Computed values

[the study of adsorption in HSE06 (starting from r2SCAN's structures)] Sc2SiAs (Cmcm), (010) surface: adsorption energy E_ads of O at the HSE06 level = 0.32 eV
[r2SCAN+D4] BPO4NH3 (P3), (10-11) surface (remark: may be polar): specific surface energy = 1.06 J m⁻²
[r2SCAN meta-GGA] Cd1 In4 S4 Se4 Zn1 (311) (F-43m, #216): specific surface energy = 0.47 J m⁻²
[HSE06 hybrid DFT] Sc23SnSe24S24 (P1): calculated band-gap energy = 0.92 eV
[r2SCAN meta-GGA] Cs1 Pd1 Se1 (P21/c, #14), neutral Se vacancy, selenium-rich environment: E_f = 3.45 eV
[r2SCAN meta-GGA] Hf5Ge3B (P63/mcm): E_form = -0.80 eV/atom
[r2SCAN meta-GGA] Cu2 Li1 O4 Sb1 (001) (C2/c, #15): specific surface energy = 0.77 J m⁻²
[r2SCAN meta-GGA] Hf4 Sc18 Zn41 (P1, #1): density = 6.46 g/cm3, formation energy with respect to competing phases = 25 meV per atom, E_coh per atom = 2.87 eV/atom, DOS at E_F = 0.54 per eV per atom
[r2SCAN meta-GGA] Li3GdI6 (C2/m), (010) surface: specific surface energy = 0.05 J m⁻²
[r2SCAN meta-GGA] Mo2Os2N (P63/mmc): modulus of rigidity (G) = 208 GPa, Young's modulus (Y) = 527 GPa
[r2SCAN meta-GGA] Al1 Mn2 Te4 (Fd-3m, #227): E_form = -0.50 eV/atom
[r2SCAN+rVV10] Al2 Ir4 Sb3 Ta3 (P-43m, #215): E_form = -0.65 eV/atom
[r2SCAN meta-GGA] Mg1 N3 Zr2 (01-12) (P-3m1, #164): work function φ = 2.28 eV
[the study of doping limits (r2SCAN, against HSE06's band edges)] Cd1 O3 Zn2 (Cmc21, #36): lowest Fermi level attainable by p-type doping, referenced to the VBM = 0.22 eV, upper limit of the Fermi level under n-type doping, measured down from the CBM = -1.67 eV
[r2SCAN meta-GGA] Ca2 Ge4 O9 (P-1, #2): bulk modulus K = 55 GPa
[DFT (PBEsol)] As1 Cu24 S5 Se6 (P1, #1): E_form = -0.09 eV/atom